DFT results

Compound, Symmetry, Functional, Remark, Log moment slope with log volume, Hydrostatic bulk modulus [GPa]
CrDyB₄, "Pbam, #55", r²SCAN, 4f moments left out, 2.11, 205
V2Ni9Cu, P4/mmm, r²SCAN, -, 4.84, 228
PtPdMnMg, "I-4m2, #119", r²SCAN, -, 0.33, 137
RuTiO₄, "Cmmm, #65", r²SCAN, -, 0.28, 249
Sm2Co7B3, P6/mmm, r²SCAN, 4f moments left out, 1.28, 183
InCoSc₂, "P4/mmm, #123", r²SCAN, -, 0.92, 84.7
Al₂PtCe, "Cmcm, #63", r²SCAN, -, 0.99, 78.9
TiAu4, I4/m, r²SCAN, -, 4.88, 157
CuRh₂Fe, "P4/mmm, #123", r²SCAN, -, 0.60, 207
Mn₅La₄Si₄O₂₂, "C2/m, #12", r2SCAN+U, -, 0.21, 140
Al₂Pt₉V, "P4/mmm, #123", r²SCAN, -, 1.96, 251
CuFe₃, "Cmmm, #65", r²SCAN, -, 0.49, 169